Calculations on the aqueous cleavage of the Si-O bond of SiF2-O in the ring SiF2O(SiH2O) (a cluster model of strained SiO2) by HF (3 further explicit waters, etchant at 1 mol/L, associative path) with ωB97M-V/C-PCM//B3LYP-D4 (remark: this method missed its lab check) yield a product-complex free energy at 25 °C, referenced to the free reactants of -93.9 kJ mol⁻¹.